Simulation summary

Within r²SCAN, CHo3O2 in C2/c is found to have a compression modulus of 159 GPa.
Within r²SCAN+rVV10, hexagonal GST-147 in P$\bar{3}$m1 is found to have a compression modulus of 34 GPa.
TiWB in Cmcm was studied in r²SCAN, where its compression modulus equals 251 GPa.
Within r²SCAN, CaMn$_{2}$O$_{8}$Sr$_{3}$ in P4mm is found to have a compression modulus of 143 GPa.
Within r²SCAN, MnP-type molybdenum monoarsenide in Pnma is found to have a compression modulus of 179 GPa.
Within r²SCAN, Al$_{3}$FeRh$_{6}$ in P2$_{1}$/m is found to have a compression modulus of 217 GPa.
KMn$_{2}$N$_{2}$ in I4/mmm was studied in r²SCAN, where its compression modulus equals 45 GPa.
Within r²SCAN, F$_{7}$K$_{3}$Mg$_{2}$ in I4/mmm is found to have a compression modulus of 61 GPa.